Computed values

yttrium iridium germanide (Y2IrGe), (010) thin film, about 8 Å thick (on the ordered crystal's own axes), with Co for the outermost Ir by LDA => calculated band gap E_g 0.00 eV
NbTe3 (Cmcm) by LDA => calculated band gap E_g 0.00 eV
palladium telluride (Pd2Te3) (R-3m, #166) by HSE06 => calculated band gap E_g 0.00 eV
intermetallic MgWRh2(110) (P4/mmm, #123), 4.0 Å film by HSE06 => calculated band gap E_g 0.00 eV